First-principles data

* Ga6P5As in Cm: DFT (PBEsol) mean atomic volume 20 Å^3/atom
* HfTiNb2N4 in P2/m: r2SCAN meta-GGA average DOS within approximately ±0.4 eV of the Fermi level 0.397 states/eV per atom